Crystal & Symmetry & System & Method & Remark & Result & observed \\
\hline
In4Sb3As & P-43m & - & QSGW & - & least direct gap by QSGW 0.29 eV & - \\
PtMgSi & Pnma & (101) slab & r2SCAN & - & surface energy 1.17 J/m² & - \\
Hf$_3$Lu$_4$O$_{12}$ & P$\bar{1}$ & - & r²SCAN+U ΔSCF, scaled to measurement & - & estimated energy of Ce³⁺'s lowest 4f-5d absorption 2.91 eV & - \\
Ga$_4$Ca$_3$O$_9$ & P$\bar{1}$ & carriers: electrons & HSE06 with spin-orbit coupling where it matters, at 300 K & - & density-of-states mass of the electrons in HSE06 0.40 mₑ & - \\
SnGe7Te8 & R3m & interstitial O & the study of a defect (r²SCAN+rVV10, against HSE06's band edges) & - & defect's formation energy in mid-gap, under the growth that favours it 1.37 eV; interstitial's formation energy in mid-gap, from its element -1.46 eV & - \\
InSc$_3$S$_6$ & R3 & - & G₀W₀@r²SCAN (with r²SCAN's spin-orbit coupling added) & - & calculated least direct gap by G0W0 with spin-orbit coupling 3.13 eV; calculated excess of the least direct gap over the band gap by G0W0 with spin-orbit coupling 0.40 eV & - \\
Bi15O21(BO3) & P1 & - & r²SCANh & - & energy of formation -1.31 eV per atom & - \\
weberite-type TaLa$_3$O$_7$ & - & (101) slab & G₀W₀@r²SCAN, with the vacuum from r²SCAN & - & electron affinity by G0W0 at the most stable face 1.37 eV; ionisation energy by G0W0 at the most stable face 7.03 eV & - \\
Ga$_3$Ni$_2$Sr$_3$ & C2/m & face: (0 0 1) & r2SCAN & - & mean surface energy of the equilibrium shape 0.76 J/m²; share of the equilibrium shape on its main form of face 26 %; flatness of the equilibrium shape 1.07; elongation of the equilibrium shape 1.4; sphericity of the equilibrium shape 0.91; formation energy of a 5 nm particle -0.233 eV per atom & - \\
ZrSbSe & Pnma & - & r2SCAN & - & net moment 0.00 μB per atom & - \\
Al$_2$ZnAg & R$\bar{3}$m & - & r2SCAN & - & energy of formation 0.00 eV per atom & - \\
Hf2TiO6 & Pbcn & gap: HSE06, wavelength: 589, thickness: 500 & r2SCAN & - & calculated Kane energy of the transition across the least direct gap 0.00 eV & - \\
Zn$_4$Te$_3$Se & P$\bar{4}$3m & interstitial Al atom & a hydrogen-like model (on r²SCAN+rVV10's band mass) & a hydrogen-like estimate & defect's donor level, below the conduction-band bottom 0.02 eV & - \\
In$_4$Zn$_7$Ag$_4$GeTe$_{16}$ & I$\bar{4}$ & - & HSEsol & - & net moment 0.00 μB per atom & - \\
PtTi$_3$C & Imma & (100) slab & r2SCAN & - & work function 2.92 eV & - \\
Bi$_{16}$Al$_{31}$CoP$_{16}$ & C2 & - & r²SCAN+rVV10 & - & shear modulus 34 GPa; Young's modulus 88 GPa & - \\
ZnCo$_2$Hf$_2$ & P4/mbm & (001) slab & r2SCAN & - & surface energy 1.94 J/m² & - \\
AgCaO$_2$ & C2/m & - & HSEsol & - & calculated band gap 1.16 eV & - \\
Ga$_7$InSb$_8$ & F$\bar{4}$3m & interstitial Mg atom & the study of a defect (r²SCAN+rVV10, against HSE06's band edges) & - & defect's formation energy in mid-gap, under the growth that favours it 1.52 eV; interstitial's formation energy in mid-gap, from its element 0.97 eV & - \\
NbLa$_3$O$_7$ & Cmcm & - & HSE06 & - & energy of formation -3.41 eV per atom & - \\
Bi$_3$LaSe$_6$ & P2$_1$/m & - & r²SCAN+rVV10 & - & bulk modulus 40 GPa & - \\
Sn$_2$Pd$_8$As & P4/mmm & (102) slab & LDA & - & work function 4.71 eV & - \\
NiAs-type baria & - & interstitial Li atom & a hydrogen-like model (on r²SCAN's band mass) & a hydrogen-like estimate & defect's donor level, below the conduction-band bottom 0.02 eV; defect's deepest level, from the nearer band edge 0.02 eV & - \\
Fe3GaB & C2/m & - & r2SCAN & - & shear modulus 78 GPa; Young's modulus 202 GPa & - \\
Zr$_3$InN$_2$ & P6$_3$/mmc & (0001) slab & r2SCAN & on the Zr side of (0001), next to Zr & energy of H2's fragments side by side in r2SCAN -2.71 eV & - \\
gamma-Nb$_4$N$_3$ & - & - & PBEsol & - & density 8.41 g/cm³; energy above competing phases 48 meV/atom; states at Fermi level 0.40 per eV per atom & NbN0.75 (alloy, tetragonal, I4/mmm): density = 8.32 g/cm³ (300 K, 42.9 at.% N) \\
NbIn$_{15}$Ag$_{16}$Te$_{24}$Se$_8$ & P1 & - & r²SCAN+rVV10 & - & shear modulus 13 GPa; Young's modulus 36 GPa & - \\
Ga3AsTeSe2 & Cm & (001) surface & r²SCAN+rVV10 & may be polar & surface energy 0.62 J/m² & - \\
Zr$_5$HfBN$_5$ & C2/m & nonmagnetic calculation & r2SCAN & - & volume 12.4 Å³ per atom & - \\
Ga$_6$Pt$_4$La & P$\bar{6}$m2 & - & r2SCAN & - & density 11.68 g/cm³; energy above competing phases 8 meV/atom; cohesive energy 4.81 eV/atom; states at Fermi level 0.37 per eV per atom & - \\
SnPd$_5$Si & P4/mmm & (100) slab & r2SCAN & - & surface energy 1.55 J/m² & - \\
ZrBa$_4$O$_6$ & I4/mmm & - & HSE06 & - & calculated least direct gap 3.85 eV & - \\